| Compound | Symmetry | Method | Remark | Result |
|---|---|---|---|---|
| In3P2As | I-4m2, tetragonal | r²SCAN | without LO-TO splitting | highest-frequency Γ mode without LO–TO splitting 322 cm-1 |
| WMoTe4 | Cmm2, orthorhombic | r2SCAN+rVV10 | - | ΔHf -0.18 eV per atom |